When the arsenic vacancy (V_As) close to the interface of gallium-terminated GaAs(001) with Al2O3 (site 7.6 Å inside GaAs from interface 1, where the upper (001) face of GaAs, terminated by cations, meets Al2O3, with 4 Ga nearest neighbours) is calculated with DFT-HSE06 (remark: one site in one model), the net spin moment (charge state +2) is 1 μB, the shortest distance across the vacancy, Ga-Ga (charge state +2) is 4.21 Å and the largest Hirshfeld spin of one atom, on Ga (charge state +2) is 0.27 μB.

We ran HSE06-D3//r²SCAN+rVV10 on MoCl5/monolayer WS2, freestanding (intact molecule, surface coverage 0.72 nm^-2) (remark: not checked against measurements; the gap nearly closes, so it's sensitive to the cell and method) and found that its adsorption energy (negative if bound) is -0.84 eV.

We ran RPBE//rev-vdW-DF2 on C6H6(ads) on Ti5Si3(0001) with Si/Ti termination (remark: the same calculation in rev-vdW-DF2 missed its lab check; the program warned about an electronic state) and found that its adsorption energy (negative if bound) is -0.38 eV and its formation energy (against CH4(g) and H2(g)) is 6.62 eV.

We ran PBE0-D3(BJ)/SMD//B3LYP-D4 on Si(OH)3-OGe(OH)3 (SiGe-oxide cluster model), Si-O bond hydrolysis (aq), NH3-assisted (3 additional explicit water molecules, 1 M etchant, associative mechanism) (remark: this method missed its lab check; the change with temperature is unreliable) and found that its log10 of the Eyring rate per bond in s⁻¹ (80 °C, 1 mol/L of etchant) is 3.2.

We ran r²SCAN on HSE06 geometries on a substitutional copper impurity at the hafnium site (CuHf) in HfSiO4 (space group I4_1/amd, #141) (charge -2, spin 1/2, about C2v symmetry, nucleus: O with 1 Si at 1.63 Å and 2 Hf at 2.10 to 2.31 Å, 4.52 Å from the atom with the most spin, mean of 2 alike) (remark: in a test radical the isotropic part was over 25% off the all-electron value) and found that its isotropic ¹⁷O hyperfine coupling a is -2.49 MHz and its axial ¹⁷O hyperfine coupling b (A∥ = a + 2b) is -0.97 MHz.

When an O atom (neighbours Ga at 1.82 Å (which has 4 O), Ga at 1.88 Å (4 O), In at 2.15 Å (5 O)) in amorphous In-Ga-Zn oxide (In:Ga:Zn = 1:2:1) (defect-free, quenched sample 7, 1 eV broadening, energy scale calibrated to ZnO's measured peak) is calculated with LAK with a full core hole on r²SCAN geometries (remark: not checked against measurements; a learned potential made the glass), the peak cross-section of the O K-edge absorption (1st of 4 peaks) is 1.05 Mb, the peak cross-section of the O K-edge absorption (2nd of 4 peaks) is 0.90 Mb, the peak cross-section of the O K-edge absorption (3rd of 4 peaks) is 0.74 Mb and the peak cross-section of the O K-edge absorption (4th of 4 peaks) is 0.38 Mb.

When an O atom (bonded to 1 In and 2 Ga; 3.97 Å from the defect) at interstitial H (charge -1; as H on metal; nearest metals In at 1.8 Å, In at 2.0 Å, Zn at 2.4 Å, Zn at 2.7 Å and In at 3.2 Å) in amorphous mixed oxide of indium, gallium and zinc in the atomic proportions 2:1:2 is calculated with LAK on r²SCAN geometries (remark: such values missed their lab check; a learned potential made the glass; usually not the lowest form at this charge), the quadrupole coupling C_Q of ¹⁷O is 4.70 MHz.

We ran HSE06 ΔSCF on a Si atom (bonded to 1 H at 1.51 Å, 1 O at 1.67 Å and 2 Si at 2.35 to 2.37 Å; bonded to the added H; 0.5 Å into the Si from the interface) at an O vacancy with added 2 H (charge 0; 0.2 Å into the Si from the interface) in a stack of Al2O3/Si(001) (remark: atoms' shifts narrowly missed their lab check; one small model of the interface; includes a wider rearrangement of the stack; the frozen core made Si's shifts 12% too large in test molecules) and found that its core-level Si 2p binding-energy shift (relative to the mean line inside the Si without the defect) is 1.22 eV.

When an extra Ir atom in amorphous ZrSiO4 (charge 0, mean over cells' lowest sites) is calculated with DFT-r2SCAN (remark: not checked against measurements; a learned potential made the glass), the solution energy (against bulk Ir) is 3.53 eV and the solution energy (against a free Ir atom) is -3.58 eV.

When the hydrogen-beryllium pair (H_{i}–Be_{C}) in cubic diamond (C) (total spin moment of 1 μB in the 0 charge state and 0 μB in the -1 charge state) is calculated with DFT-HSE06 (remark: such values missed their lab check), the emission width at 0 K (electron capture at charge 0) is 0.49 eV.

When the reaction Co(EtCp)2* → Co(EtCp)* + (EtCp)* on Si-terminated CoSi2(111) precovered with 6.1 Co per nm² (simulation cell of 1.49 nm² in the surface plane) is calculated with RPBE//rev-vdW-DF2 (remark: the path may rise further; only an estimate, as no saddle converged), the activation barrier from the adsorbed reactant is 1.52 eV and the energy of the transition state relative to the gas-phase reactant is 1.37 eV.

We ran LDA on r²SCAN+rVV10 geometries on a wurtzite Al0.67Sc0.33N(0001) capacitor with short-circuited Pt(111) electrodes (8-cation-plane film, zigzag-chain ordered alloy, fcc Pt electrodes strained in-plane to match the film, sharp interfaces, single domain, Mo monolayer in place of the interfacial Pt plane of the top electrode, P directed away from the top interface) (remark: not checked against measurements; an electrode reconstructed) and found that its shift of the top interface's electron barrier from the unmodified interface's is -0.97 eV.